Calculated properties

crystal & symmetry & case & functional & density of states within about 0.2 eV of the Fermi level [states/eV per atom] \\
\hline
CuScB & Cmcm & (100) surface, slab thickness = 3.4 Å & DFT (PBEsol) & 1.069 \\